Simulation summary

Crystal & System & Method & Remark & ΔE_rxn (species adsorbed separately) [eV] \\
\hline
cyclo[CH₂CH₂CHCHCH]* → CpH* + H* on Ru(101̄5) & - & rev-vdW-DF2 & not checked against measurements & -0.49 \\
surface reaction CH₃CH₂OH(ads) + F(ads) → CH₃CH₂O(ads) + HF(ads) on Mo(110) bearing 10.7 preadsorbed F per nm² & 1.12 nm² surface supercell & r2SCAN+rVV10//rev-vdW-DF2 & not checked against measurements; the layer rearranges into a higher form than its reference, and a lower one may exist; an adsorbed state may be short-lived; the layer has a lower arrangement that the search missed & 0.00 \\